Within DD-r2SCANH with spin-orbit coupling, CsYS₂ (No. 194) is found to have a lowest direct band-to-band transition energy minus band gap in DD-r2SCANH of 0.67 eV. Within DFT-r2SCAN, HfGaAl (No. 141) is found to have a formation energy per atom of -0.47 eV/atom. Within DFT-r2SCAN, HfV2N3 (P2/c) is found to have a net magnetic moment μ of 0.00 Bohr magnetons per atom. Within r2SCAN+U, Cr₃O₈ (No. 14) is found to have an average volume per atom of 14.0 Å³ per atom.